DFT results

compound  symmetry  method  remark  harmonic average of the effective mass of holes over crystal directions [m₀]
MgMn2Cl6  C2/m  HSE06  not the ground state; doubtful  2.410